{"formula": "Pd2Rh4Sc2B", "sg": "I4/mmm, No. 139", "xc": "r2SCAN", "shear modulus [GPa]": 79.5, "Young's modulus [GPa]": 210, "Poisson ratio": 0.32, "density [g/cm³]": 9.34, "hydrostatic bulk modulus [GPa]": 193, "universal anisotropy index": 0.14}